Calculated properties

* HfZnGa [P-6m2]: r²SCAN mean Bader charge (Hf) 1.32 e, mean Bader charge (Zn) -0.56 e, mean Bader charge (Ga) -0.76 e
* Pd3PtAl3Si [R3]: r²SCAN mean Bader charge (Pd) -1.33 e, mean Bader charge (Pt) -2.44 e, mean Bader charge (Al) 1.98 e, mean Bader charge (Si) 0.49 e
* Ca3CuGa2 [Pnma]: r²SCAN mean Bader charge (Ca) 1.32 e, mean Bader charge (Cu) -0.93 e, mean Bader charge (Ga) -1.51 e
* ordered Ga0.2Al0.8Sb [Imm2]: r2SCAN+rVV10 mean Bader charge (Ga) 0.40 e, mean Bader charge (Al) 1.81 e, mean Bader charge (Sb) -1.53 e
* Sr8In2Al [Immm]: r²SCAN mean Bader charge (Sr) 1.10 e, mean Bader charge (In) -2.90 e, mean Bader charge (Al) -3.00 e
* ordered Ba1.5Ca0.5SiO4 [P-3m1]: r²SCAN mean Bader charge (Ba) 1.60 e, mean Bader charge (Ca) 1.59 e, mean Bader charge (Si) 3.29 e, mean Bader charge (O) -1.62 e
* Sr3Pd2 [P4/mbm]: r²SCAN mean Bader charge (Sr) 1.08 e, mean Bader charge (Pd) -1.62 e
* Sc4AsS3 [Cmmm]: r²SCAN mean Bader charge (Sc) 1.65 e, mean Bader charge (As) -1.80 e, mean Bader charge (S) -1.59 e
* Sr2La2CuTi3O12 [P4/mmm]: r2SCAN+U mean Bader charge (Sr) 1.62 e, mean Bader charge (La) 2.17 e, mean Bader charge (Cu) 1.13 e, mean Bader charge (Ti) 2.35 e, mean Bader charge (O) -1.31 e
* TlAt5 [Cm]: r2SCAN+rVV10 mean Bader charge (Tl) 0.52 e, mean Bader charge (At) -0.10 e
* Ni15CuSb4 [P4/mmm]: r²SCAN mean Bader charge (Ni) -0.09 e, mean Bader charge (Cu) 0.03 e, mean Bader charge (Sb) 0.33 e
* LaNi2Al2 [P4/nmm]: r²SCAN mean Bader charge (La) 1.45 e, mean Bader charge (Ni) -1.91 e, mean Bader charge (Al) 1.19 e
* Hf3Cu2Ge3 [Cmcm]: r²SCAN mean Bader charge (Hf) 1.41 e, mean Bader charge (Cu) -0.51 e, mean Bader charge (Ge) -1.07 e
* La8CuAu2 [C2/m]: r²SCAN mean Bader charge (La) 0.73 e, mean Bader charge (Cu) -1.67 e, mean Bader charge (Au) -2.08 e
* ScRh3Sb2 [C2/m]: r²SCAN mean Bader charge (Sc) 1.62 e, mean Bader charge (Rh) -0.65 e, mean Bader charge (Sb) 0.17 e
* HfNiPdZn [F-43m]: r²SCAN mean Bader charge (Hf) 1.70 e, mean Bader charge (Ni) -0.70 e, mean Bader charge (Pd) -1.11 e, mean Bader charge (Zn) 0.11 e
* CdGaCl3 [Pnma]: r2SCAN+rVV10 mean Bader charge (Cd) 1.21 e, mean Bader charge (Ga) 0.75 e, mean Bader charge (Cl) -0.65 e
* LaPtAgAl2 [P4/nmm]: r²SCAN mean Bader charge (La) 1.58 e, mean Bader charge (Pt) -3.26 e, mean Bader charge (Ag) -1.18 e, mean Bader charge (Al) 1.43 e
* La2RhIr3Sb4 [P-4m2]: r²SCAN mean Bader charge (La) 1.62 e, mean Bader charge (Rh) -0.62 e, mean Bader charge (Ir) -1.24 e, mean Bader charge (Sb) 0.27 e
* Nb2IrSe6 [C2/m]: r2SCAN+rVV10 mean Bader charge (Ir) 0.06 e, mean Bader charge (Nb) 1.69 e, mean Bader charge (Se) -0.57 e
* BaMgSbF [P4/nmm]: r2SCAN+rVV10 mean Bader charge (Ba) 1.56 e, mean Bader charge (Mg) 1.55 e, mean Bader charge (Sb) -2.24 e, mean Bader charge (F) -0.87 e
* thulium oxysulfide (Tm2O2S) [P-3m1]: r²SCAN mean Bader charge (Tm) 2.12 e, mean Bader charge (O) -1.42 e, mean Bader charge (S) -1.40 e
* KBiCdBr6 [P-31c]: r2SCAN+rVV10 mean Bader charge (K) 0.86 e, mean Bader charge (Bi) 1.54 e, mean Bader charge (Cd) 1.10 e, mean Bader charge (Br) -0.58 e
* SrLaAl [Cmcm]: r²SCAN mean Bader charge (Sr) 0.54 e, mean Bader charge (La) 0.79 e, mean Bader charge (Al) -1.33 e
* Cr5Se6S2 [P-3m1]: r²SCAN mean Bader charge (Cr) 1.27 e, mean Bader charge (Se) -0.77 e, mean Bader charge (S) -0.88 e
* Au2InGa [P21/m]: r²SCAN mean Bader charge (Au) -0.73 e, mean Bader charge (In) 0.76 e, mean Bader charge (Ga) 0.69 e
* CuHg2InS4 [Pmn21]: r²SCAN mean Bader charge (Cu) 0.56 e, mean Bader charge (Hg) 0.58 e, mean Bader charge (In) 1.32 e, mean Bader charge (S) -0.76 e
* Ce3PdPt2Sn3 [P-62m]: r²SCAN mean Bader charge (Ce) 1.49 e, mean Bader charge (Pd) -0.97 e, mean Bader charge (Pt) -1.57 e, mean Bader charge (Sn) -0.12 e
* SrZr3N4 [R-3m]: r²SCAN mean Bader charge (Sr) 1.34 e, mean Bader charge (Zr) 2.11 e, mean Bader charge (N) -1.92 e
* K3AuPb4 [Pmmn]: r²SCAN mean Bader charge (K) 0.77 e, mean Bader charge (Au) -0.81 e, mean Bader charge (Pb) -0.38 e
* Cs3YSc2Te6 [C2/m]: r2SCAN+rVV10 mean Bader charge (Cs) 0.75 e, mean Bader charge (Y) 1.87 e, mean Bader charge (Sc) 1.73 e, mean Bader charge (Te) -1.26 e
* YMgInSn [Pmmm]: r²SCAN mean Bader charge (Y) 1.41 e, mean Bader charge (Mg) 1.34 e, mean Bader charge (In) -1.20 e, mean Bader charge (Sn) -1.56 e